Simulation summary

compound; symmetry; case; theory; remark; result
Ti(CH3)Cl3* dissociation to Ti(CH2)Cl3* + H* on the (110) face of Al-terminated Al3Ti carrying 5.7 C2H5 per nm²; -; 1.4 nm² cell; harmonic transition-state theory on RPBE//rev-vdW-DF2; "the layer rearranges into a higher form than its reference, and a lower one may exist; a lower path may have been missed; may be too fast, as any rise to the separated fragments isn't counted"; log10 of the reactive sticking coefficient at 300 °C, neglecting site blocking by the layer -35.0
hydroxylated anatase TiO2(001) at a terminal OH coverage of 4.7 nm⁻²; -; "Ti atom (in C2H8NOTi; bonded to O and N, and to 2 O of the surface) of the adsorbed product of the step (O)2Ti(NMe2)2* + H2O → (O)2Ti(NMe2)(OH)* + HNMe2 (earlier: Ti(NMe2)4 binds at O-H and loses NMe2 as HNMe2, then the grafted group loses NMe2 as HNMe2 to another O-H), coverage 0.78 per nm²"; HSE06 ΔSCF on r2SCAN+rVV10 geometries; "its lab check passed, but had no case like this; the real surface's full reconstruction is left out; one NMe2 had taken a further hydrogen beforehand, which the equation doesn't show; its calibration, in a metal, may not carry over; the product may have lower forms; less sure, as electrons probably drifted into a level that the hole pulls down; less sure for a transition metal in a compound"; Ti 2p3/2 BE (vs. E_vac of the adsorbate-free surface, one-point calibration to experiment) 463.46 eV
MgO; -; substitutional Os impurity at the Mg site (OsMg), charge +3, spin 3/2, about Oh symmetry, nucleus: Mg with 6 O at 2.03 to 2.18 Å, 3.06 Å from the atom with the most spin, mean of 12 alike; PBEsol on HSE06 geometries; -; "²⁵Mg quadrupolar coupling constant C_Q -3.10 MHz; local spin population from Voronoi analysis 0.005 electrons"
amorphous In-Ga-Zn oxide (In:Ga:Zn = 2:1:3); -; Zn atom (bonded to 4 O at 1.89 to 2.09 Å), defect-free, quenched sample 7; r2SCAN; "such values missed their lab check; a learned potential made the glass; the sign means little, as η is near 1"; "zinc-67 quadrupolar coupling C_Q 21.7 MHz; electric-field-gradient (EFG) asymmetry η 0.90"
reactant complex of the gas-phase protolysis NiCl2 + (CH3)2NNH2 → Ni(CH3N(CH3)NH)Cl + HCl; -; triplet; r2SCAN-D4//ωB97X-D3(BJ); not checked against measurements; enthalpy at 298 K with respect to the infinitely separated reactants -135.3 kJ/mol
elementary step CH3CH(CH3)NH* → CH3CH(CH3)N* + H* at the Co/Si-terminated (110) surface of CoSi2; -; -; rev-vdW-DF2; -; "d(N–H) at the transition state for the bond being cleaved 1.45 Å; transition-state imaginary-mode wavenumber with immobile slab atoms, sign dropped 1406 cm-1; total net Bader charge of the adsorbed species in the TS geometry -1.16 e; E_ZPE(TS) − E_ZPE(IS) -0.20 eV"
AsGa; F-43m; Ga-site Sn at the 30° As-core Shockley partial, Burgers vector 1/6⟨112⟩, line along ⟨110⟩, glide plane (111), core structure: glide set, with its core atoms paired along the line, one defect per 16.0 Å of line; HSE06 on r2SCAN geometries; not checked against measurements; "thermodynamically stable defect charge state at the core, midgap Fermi level -1 e; thermodynamically stable defect charge state in bulk, midgap Fermi level 1 e"
a-Al2O3/a-InGaZnO4 stack; -; "O atom (bonded to 3 Al at 1.78 to 1.89 Å; 2.9 Å from the defect's centre; 5.3 Å into the amorphous Al2O3 from the other interface) at an O vacancy with added Cl (charge +1; 5.2 Å into the amorphous Al2O3 from the interface) in a stack"; r2SCAN ΔSCF on HSE06 geometries; "atoms' shifts narrowly missed their lab check; one small model of the interface"; O 1s XPS peak shift toward higher binding energy from the average position inside the amorphous Al2O3 before the defect is introduced 0.78 eV
sapphire (Al2O3); -; interstitial N atom (N_{i}), net spin 1 μB at charge 0 and 0 μB at charge -1, in a metastable form at charge -1; HSE06; -; "(0/−) charge transition level above the VBM 3.93 eV; (0/−) charge transition level below the CBM 4.18 eV"
Si2H6* → 2 SiH3* on acac-precovered Ru(0001) (2.5 acac/nm²); -; 1.59 nm² cell, acac: acetylacetonate; rev-vdW-DF2; "this method missed its lab check on clean surfaces' barriers; any barrier to entering the layer is left out"; apparent activation energy relative to the gas-phase reactant -3.67 eV
tetragonal (P42/nmc) ZrO2 with Al on 12.5% of the cation sites and compensating vacancies on 3.12% of the O sites; -; clamped to the polar phase's (111) plane at -2% biaxial strain, in its own lowest orientation, one quasi-random Zr28Al4O62 cell; r2SCAN+rVV10; "this method missed its lab check; the tetragonal cell is distorted, and is tetragonal only on average"; "direction-averaged clamped-strain static permittivity 26.8; static ε^S_33 in the film frame, fourfold axis at ~55° to the film normal 26.9; lowest principal clamped static permittivity ε^S 22.3; intermediate principal clamped static permittivity ε^S 27.8; largest principal low-frequency dielectric constant, clamped (fixed strain) 30.4"
single Ta adatom at an A step (with a square microfacet) of Rh(111); -; -; PBEsol; the adatom is metastable, as it's lower once it enters or rearranges the surface; total-energy difference, adatom at the base of the step minus adatom on the terrace -1.265 eV
a-GaZnO (Ga:Zn = 1:1); -; O atom (bonded to 2 Ga and 2 Zn at 1.84 to 2.22 Å), defect-free, quenched sample 7; r2SCAN; "such values missed their lab check; a learned potential made the glass"; "oxygen-17 quadrupolar coupling C_Q -4.09 MHz; electric-field-gradient (EFG) asymmetry η 0.32"
In-Ga-Zn oxide (amorphous, 2:3:1 metal atomic ratio); -; "O atom (bonded to 1 In and 2 Ga; to 1 In and 3 Ga without the defect; 2.36 Å from the defect) at an O vacancy (charge +2; the missing O was bonded to 1 In, 1 Ga and 1 Zn; nearest metals Zn at 2.3 Å, In at 2.4 Å, Ga at 2.6 Å, In at 3.0 Å and In at 3.2 Å)"; r2SCAN; "not checked against measurements; a learned potential made the glass; includes a lasting rearrangement of the glass; without the cell's charged background, about 0.2 eV higher per unit of positive charge; with the core hole its sign may differ"; "initial-state O 1s core-level binding energy shift relative to the O average in the defect-free film 0.07 eV; O 1s binding energy shift in the initial-state approximation, relative to the same atom without the defect -0.42 eV"
Ge(100)-(2×1) with two H atoms per dimer, one at each end; -; "Zn atom (in C2H5Zn; bonded to C, and to Ge of the surface) of the adsorbed product of the step Ge-H* + ZnEt2 → Ge-ZnEt* + C2H6, coverage 0.78 per nm²"; r2SCAN+rVV10; the product may have lower forms; "Zn-C bond distance 1.94 Å; adsorbate–surface Zn–Ge bond length 2.36 Å; perpendicular height above the outermost heavy atom of the adsorbate-free substrate 2.1 Å"
combined attack of HF and H3O⁺ on BF2–OSi(OH)3 with B–O bond rupture in water (molecular model of borosilicate glass); -; 3 further explicit waters, etchant at 1 mol/L, its parts already together, associative path; LC-ωPBE-D3(BJ)/SMD//B3LYP-D4; "this method missed its lab check; rough, as its top isn't a saddle"; log10 of the Eyring rate constant per bond (s⁻¹) at 25 °C and 1 M preassociated etchant 1.1